Calculated properties

Q: What does r2SCAN+rVV10 give for Tl₃Mg₂UTe₆ in No. 12?
A: The maximum spin moment within an atomic sphere is 1.80 μ_B.